## SnGe5Si2 [Pmm2], In substituting for Sn, 1 in 4
DFT-PBEsol results
N(E) within ~0.4 eV of EF: 0.133 states/eV per atom

## Ga₆S₂Se₃ [C2/m, #12]
DFT (r2SCAN) results
N(E) within ~0.4 eV of EF: 0.309 states/eV per atom

## Ni3Sn-type InTi₃, substitutional Sn impurity at the Ti site (Sn_{Ti}), substituted fraction x = 1/18
r²SCAN+SOC results
N(E) within ~0.4 eV of EF: 1.097 states/eV per atom

## Hf₂SeTe₅Zr [P3m1, #156], substitutional Y impurity at the Hf site (Y_{Hf}) (next to 3 Se and 3 Te), dopant: Y, 12.5%
r²SCAN+D3(BJ)-ATM results
N(E) within ~0.4 eV of EF: 0.191 states/eV per atom

## AlCCo₂Y [Cmcm, #63]
BLYP results
N(E) within ~0.4 eV of EF: 0.621 states/eV per atom

## Sr2MgAu3Ga4 [P-4m2], neutral Mg interstitial, 30-atom cell
r²SCAN-L results
N(E) within ~0.4 eV of EF: 0.454 states/eV per atom

## La3V2N6 [I4/mmm]
r²SCAN+SOC results
N(E) within ~0.4 eV of EF: 0.234 states/eV per atom

## Al₉Cu₂Pt₄ [P3m1, #156], neutral missing Pt atom (v_{Pt}) (site 1 of 4), simulation box of 45 atoms
DFT-PBEsol results
N(E) within ~0.4 eV of EF: 0.204 states/eV per atom

## Mg5Ag6Cd [C2/m]
DFT (r2SCAN) results
remark: doubtful
N(E) within ~0.4 eV of EF: 0.253 states/eV per atom

## LaScGa6 [P4/mmm], Hg substituting for Ga (next to 8 Ga and 4 La), 1 in 24
DFT (r2SCAN) results
N(E) within ~0.4 eV of EF: 0.420 states/eV per atom

## Ba₃BiO [R3̄m, #166], substitutional Sb impurity at the Bi site (Sb_{Bi}), substituted fraction x = 1/7
hybrid DFT (HSE06) results
N(E) within ~0.4 eV of EF: 0.484 states/eV per atom

## NOSc₂ [R3̄m, #166], neutral missing Sc atom (v_{Sc}), simulation box of 28 atoms
hybrid DFT (HSE06) results
N(E) within ~0.4 eV of EF: 0.191 states/eV per atom

## Al₃Ru₂ [I4/mmm, #139], substitutional As impurity at the Al site (As_{Al}) (next to 6 Al and 8 Ru), dopant: As, 3.7%
r²SCAN+SOC results
N(E) within ~0.4 eV of EF: 0.255 states/eV per atom

## V2Ni9Ge [P4/mmm]
DFT (r2SCAN) results
N(E) within ~0.4 eV of EF: 0.855 states/eV per atom
spin polarization near the Fermi level: 40.03 %
maximum atom-resolved spin moment: 0.668 Bohr magnetons

## SrAg2GaSn [Imm2], neutral Sr vacancy, 25-atom cell
DFT (r2SCAN) results
N(E) within ~0.4 eV of EF: 0.368 states/eV per atom

## Zr8Ga3Co [P422]
r²SCAN+rVV10 results
N(E) within ~0.4 eV of EF: 1.149 states/eV per atom
formation energy referenced to the I4/mcm phases of Zr₂Co and Zr₂Ga: 46.00 meV atom⁻¹

## PdSiTi [P6̄2m, #189]
r²SCAN+SOC results
N(E) within ~0.4 eV of EF: 0.571 states/eV per atom

## CdLaPd2 [R-3m]
DFT-PBEsol results
N(E) within ~0.4 eV of EF: 0.480 states/eV per atom

## SrPt2CuSi2 [P-3m1]
HISS results
N(E) within ~0.4 eV of EF: 0.245 states/eV per atom

## Fe6CoNi [P4/mmm]
DFT-PBEsol results
N(E) within ~0.4 eV of EF: 0.918 states/eV per atom
spin polarization near the Fermi level: -30.40 %
maximum atom-resolved spin moment: 2.589 Bohr magnetons
magnetocrystalline anisotropy energy E_MCA (positive favors an easy axis): -0.001 meV atom⁻¹
magnetocrystalline anisotropy energy density (positive for an easy axis): -0.021 MJ/m³
atomic orbital magnetic moment (most magnetic element): 0.046 Bohr magnetons

## FePt₂Ta [I4/mmm, #139]
DFT (r2SCAN) results
N(E) within ~0.4 eV of EF: 0.469 states/eV per atom
spin polarization near the Fermi level: -46.86 %
maximum atom-resolved spin moment: 2.904 Bohr magnetons

## Au₃GaLa₂Zn₄ [P4̄m2, #115]
DFT-PBEsol results
N(E) within ~0.4 eV of EF: 0.620 states/eV per atom

## WCo4Al [P-3m1]
DFT (r2SCAN) results
N(E) within ~0.4 eV of EF: 0.940 states/eV per atom
spin polarization near the Fermi level: -40.70 %
maximum atom-resolved spin moment: 1.853 Bohr magnetons

## Co₂Fe₃Ni₅ [P3m1, #156]
hybrid DFT (HSE06) results
remark: doubtful: the run may have ended in a false, metastable or unconverged electronic or spin state
N(E) within ~0.4 eV of EF: 0.460 states/eV per atom
spin polarization near the Fermi level: -53.53 %
maximum atom-resolved spin moment: 3.120 Bohr magnetons